First-principles data

Sr₂Ca₄GeO₈ (I4/mmm) by r²SCAN+D3(BJ)-ATM => theoretical energy band gap 2.54 eV
Cs2AcLaTeS3 (Pm) by BLYP => mean atomic volume 39.3 Å³/atom
Hf4O2AsTe (P-6m2) by SevenNet-l3i5 (machine-learned potential) (remark: doubtful: it relaxed to a cell whose proportions differ from the given one's by over 8%) => incompressibility 154 GPa
HfTi₂GaB (P4/mmm) by BEEF-vdW (remark: without LO-TO splitting) => ω_max(Γ) 687 1/cm
Mg4RhPd2Au (R-3m) by r2SCAN (remark: without LO-TO splitting) => ω_max(Γ) 300 1/cm
AuBSe2 (I-42d) by r2SCAN (remark: doubtful) => harmonic average of the effective mass of holes over crystal directions 0.557 m0
TiV₄W (F-43m), (001)-plane biaxial strain: +2% by LDA (remark: without LO-TO splitting) => ω_max(Γ) 404 1/cm
VNi (Cmmm) by HSE06 (remark: doubtful: it relaxed to a cell whose proportions differ from the given one's by over 8%) => theoretical energy band gap 0.00 eV